Computed values

titanium iron aluminum oxide (Ti₄FeAl₂O) (P-3m1, no. 164) by r2SCAN meta-GGA -> second-order elastic constant C11 211 GPa, second-order elastic constant C12 89.1 GPa, second-order elastic constant C13 93.8 GPa, second-order elastic constant C33 243 GPa, second-order elastic constant C44 55.8 GPa, second-order elastic constant C14 -14.1 GPa
C₁₈H₅₄B₂P₂Si₄ (P-1, no. 2) by r²SCAN+rVV10 -> second-order elastic constant C11 20.4 GPa, second-order elastic constant C12 3.5 GPa, second-order elastic constant C13 5.5 GPa, second-order elastic constant C22 20.1 GPa, second-order elastic constant C23 6.3 GPa, second-order elastic constant C33 16.9 GPa